With r2SCAN on r2SCAN+rVV10 geometries, we obtain for a C atom (in C3H9Si; bonded to 3 H and Si; one of 3 alike) of reacted SiMe3Cl (split into C3H9Si (on O) and Cl (on Ir)) on p(2×2)-O/Ir(111) (0.25 ML, fcc hollow) (0.98 nm⁻² coverage) (remark: other products may be lower) a Q_Bader of C (ground state) of -0.77 e, a q_Bader(C) with the core hole (hole charge included) of -1.42 e, an extra electrons in the adsorbate's Bader volumes with the core hole relative to the ground state (overestimate of charge transfer) of 0.31 and a full span of initial-state C 1s XPS shifts within the set of like atoms (highest − lowest) of 0.06 eV.
With PBEsol + Landauer transport, we obtain for the CsCl-type NiAl(110) / 6 atomic planes of Ta-terminated anti-CdI2-type Ta2N(0001) / CsCl-type NiAl(110) junction (stacking sequence from the bottom, 8:11:8 surface-cell match, coherency strain at most 3.2%, relative azimuthal rotation of close-packed rows between neighbours 8° then 8°) (remark: the same calculation in r2SCAN missed its lab check on sharp joins of pure metals; an idealized interface) a Sharvin-corrected specific resistance of 2.21 fΩ m², a mean electron reflectivity of 69.6 % and a G/A (Landauer) of 0.3153 ×10¹⁵ S/m².
Calculations on interstitial Mn in diamond cubic Si (space group Fd-3m) (charge +1, spin 2, about C3v symmetry, nucleus: Si with 4 Si at 2.35 to 2.36 Å, 4.75 Å from the atom with the most spin) with HSE06 (remark: the isotropic part lacks core polarization) yield a ²⁹Si Fermi contact term of 2.95 MHz and a ²⁹Si anisotropic hyperfine parameter b (with A∥ = a + 2b) of -0.32 MHz.
Calculations on the reaction O-H* + Ge2H6 → O-GeH2(GeH3)* + H2 on amorphous Si2N2O with 1.7 NH2, 3.4 OH and 3.4 NH per nm² (1.18 nm² cell) with optB88-vdW//r2SCAN+rVV10 (remark: not checked against measurements; its edge-sharing tetrahedra may be unusually reactive; one patch of a glass that a learned potential made; the slab has a lower form) yield an E(adsorbed products) − E(separated reactants) of -0.43 eV, a net reaction energy with reactants and products at infinite separation of -0.36 eV, a reaction energy including product desorption, relative to the separated reactants, with the surface annealed of -0.45 eV and an energy of desorption of the volatile product of 0.08 eV.
Calculations on Ga-substituted wurtzite Al0.67Sc0.33N (16.7% cation-site substitution) ((0001)-oriented film at -3% biaxial strain, single Al24Sc16Ga8N48 special quasirandom structure) with PBEsol (remark: the same calculation in r2SCAN+rVV10 missed its lab check) yield an in-plane optical dielectric constant (perpendicular to c) of 5.58 and a high-frequency dielectric constant parallel to the c axis of 5.81.
Calculations on B(OMe)3 adsorbed on α-cristobalite SiO2(101) with 4.9 single silanols per nm² (coverage 0.61 per nm², intact) with RPBE-D3//r2SCAN+rVV10 (remark: the same calculation in r2SCAN+rVV10 missed its lab check) yield an adsorption energy (negative if bound) of -0.74 eV.
Calculations on an O atom (bonded to 3 Ga; 2.93 Å from the defect) at an O vacancy holding one H (charge +1; as H on metal; the missing O was bonded to 3 Ga; nearest metals Ga at 1.8 Å, Ga at 2.0 Å, Ga at 2.3 Å, Ga at 3.1 Å and Ga at 3.2 Å) in am-Ga2O3 with HSE06 on r2SCAN geometries (remark: such values missed their lab check; a learned potential made the glass) yield a NQCC C_Q for ¹⁷O of 6.45 MHz.
Calculations on the reaction O-H* + MoCl5 → O-MoCl4* + HCl at a full inhibitor layer of acetic acid (bound by AcOH + OH* → C2H3O2* + H2O; 5.6 per nm²), less one molecule per cell, on OH-covered Cu2O(100) (5.6 bridging OH per nm²), a model for native Cu oxide (lateral cell area: 1.43 nm²) with HSE06-D3(BJ)//r2SCAN+rVV10 (remark: not checked against measurements; an unconfirmed saddle) yield a saddle-point energy relative to the isolated reactants of -0.24 eV, an activation barrier relative to the adsorbed state of 1.28 eV and a change in transition-state energy on inhibition, inhibited minus uninhibited, most favourable site on each surface of 1.77 eV.